{"formula": "HfCo2Si2", "sg": "I4/mmm", "case": "+2% biaxial strain in the (110) plane, other dimensions held", "xc": "HISS", "electronic density of states near the Fermi level (within about 0.2 eV) [states/eV per atom]": 0.267, "strain energy per atom [meV atom⁻¹]": 16.88, "average in-plane stress (tensile positive) [GPa]": 10.09}
{"formula": "PtRhIrTi", "sg": "Pmmm", "xc": "PBEsol", "electronic density of states near the Fermi level (within about 0.2 eV) [states/eV per atom]": 0.482, "avg. Fermi velocity v_F [10⁵ m/s]": 5.369, "G_Hill [GPa]": 174.2, "E_Hill [GPa]": 435.0, "VRH Poisson's ratio": 0.248, "polycrystalline P-wave velocity [km/s]": 5.738}
{"formula": "RhRuLaAs2", "sg": "I-4m2", "xc": "WC", "electronic density of states near the Fermi level (within about 0.2 eV) [states/eV per atom]": 0.558}
{"formula": "V3CN2", "sg": "Amm2", "case": "on the lattice of Ta3CN2", "xc": "LDA", "electronic density of states near the Fermi level (within about 0.2 eV) [states/eV per atom]": 0.345}
{"formula": "ScHfMo4", "sg": "F-43m", "xc": "PBEsol", "electronic density of states near the Fermi level (within about 0.2 eV) [states/eV per atom]": 0.734, "G_Hill [GPa]": 63.56, "E_Hill [GPa]": 171.7, "elastic stiffness coefficient c11 [GPa]": 260.1, "elastic stiffness coefficient c12 [GPa]": 157.5, "elastic stiffness coefficient c44 [GPa]": 73.37}
{"formula": "InCuAsO4", "sg": "I-4", "xc": "PBEsol", "electronic density of states near the Fermi level (within about 0.2 eV) [states/eV per atom]": 0.237}
{"formula": "Al5Co2Ru3", "sg": "P2/m", "xc": "HSE06", "electronic density of states near the Fermi level (within about 0.2 eV) [states/eV per atom]": 0.285}
{"formula": "Al2AgAu2La", "sg": "P-3m1", "case": "on the lattice of SrAu2AgAl2", "xc": "r2SCAN", "electronic density of states near the Fermi level (within about 0.2 eV) [states/eV per atom]": 0.468, "unscreened plasma energy averaged over polarisation directions [eV]": 5.079, "in-plane Drude plasma frequency [eV]": 5.812, "free-carrier plasma energy in the c direction [eV]": 3.133, "(ρλ)_avg over directions [10⁻¹⁶ Ω m²]": 14.03, "basal-plane resistivity scaling figure of merit (ρ_0λ) [10⁻¹⁶ Ω m²]": 11.09}
{"formula": "Sn2AgNi2Pd", "sg": "Cmmm", "xc": "HSE06", "electronic density of states near the Fermi level (within about 0.2 eV) [states/eV per atom]": 0.392}
{"formula": "ordered Ta1.5Nb2.5Pt", "sg": "Amm2", "case": "+2.4% shear strain between [010] and [100]", "xc": "HISS", "electronic density of states near the Fermi level (within about 0.2 eV) [states/eV per atom]": 0.775, "strain energy per atom [meV atom⁻¹]": 1.539, "shearing stress [GPa]": 1.094}
{"formula": "silver arsenide (Ag3As)", "sg": "Pmmn", "xc": "optB88-vdW", "electronic density of states near the Fermi level (within about 0.2 eV) [states/eV per atom]": 0.251}
{"formula": "Zr4Cd", "sg": "I4/mmm", "xc": "LDA", "electronic density of states near the Fermi level (within about 0.2 eV) [states/eV per atom]": 0.989}